- clean, distorted cubic TaN(100) surface, S atom (bonded to Ta of the surface) of reacted SF4 (split into S (on Ta) and 4 × F (on Ta)), adsorbed at a surface density of 0.65 × 10¹⁴ per cm²: r2SCAN+rVV10 (remark: the thin slab distorts; the surface is metastable, as it has a lower form; other products may be lower) bond length S-Ta (to the surface) 2.15 Å, height above the adsorbate-free surface's top heavy atom 2.1 Å